Crystal & Case & Theory & Remark & Zr 3d core-level shift relative to the same atom in the defect-free structure [eV] & Initial-state contribution to the Zr 3d core-level shift relative to the same atom without the defect [eV] & Final-state relaxation contribution to the Zr 3d BE shift vs. the same atom with no defect [eV] \\
\hline
a-ZrO₂ on a-Al₂O₃ & Zr atom (bonded to 6 O at 1.98 to 2.79 Å; 2.3 Å from the defect's centre; 1.7 Å into the amorphous ZrO2 from the interface) at an O vacancy (charge +2; 1.8 Å into the amorphous ZrO2 from the interface) in a stack & PBEsol ΔSCF on HSE06 geometries & atoms' shifts narrowly missed their lab check; one small model of the interface; includes a wider rearrangement of the stack & 0.49 & 0.44 & 0.05 \\